crystal	space group	system	functional	remark	calculated band gap [eV]	observed
quartz (SiO<sub>2</sub>)	P3<sub>1</sub>21	-	HSE06@PBE	-	7.69	band gap 9.0 eV (quartz, approximate)
GeSb<sub>2</sub>S<sub>2</sub>Te<sub>2</sub>	R3m	atomically thin sheet, number of layers: 2	HSE03	doubtful	0.52	-